Simulation summary

When gaseous TaCl3(OH)⁺ (singlet, cation of: trichloro(hydroxo)tantalum) is calculated with ωB97X-D3(BJ), the Hirshfeld charge on the Ta atom is 0.86 e, the Hirshfeld charge on each Cl atom is 0.04 e and the Hirshfeld charge on the hydroxo ligand is 0.03 e.

We ran ωB97X-D3(BJ) on gaseous TaCl2⁺ (triplet, cation of: tantalum dichloride) and found that its Hirshfeld charge on the Ta atom is 0.92 e, its Hirshfeld charge on each Cl atom is 0.04 e, its Hirshfeld spin population on the Ta atom is 1.93 and its Hirshfeld spin population on each Cl atom is 0.04.

We ran ωB97X-D3(BJ) on gaseous TaF3Cl (name: chlorotrifluorotantalum) and found that its Hirshfeld charge on the Ta atom is 0.81 e, its Hirshfeld charge on each F atom is -0.22 e, its Hirshfeld charge on the Cl atom is -0.15 e, its Hirshfeld spin population on the Ta atom is 0.86, its Hirshfeld spin population on each F atom is 0.03 and its Hirshfeld spin population on the Cl atom is 0.05.

When gaseous TaCl4(NC4H8)⁺ (doublet, cation of: tetrachloro(pyrrolidino)tantalum) is calculated with ωB97X-D3(BJ), the Hirshfeld charge on the Ta atom is 0.68 e, the least positive Hirshfeld charge on one Cl atom is -0.03 e, the most positive Hirshfeld charge on one Cl atom is -0.01 e, the Hirshfeld charge on the pyrrolidino ligand is 0.39 e, the Hirshfeld spin population on the Ta atom is 0.02 and the lowest Hirshfeld spin population on one Cl atom is 0.01.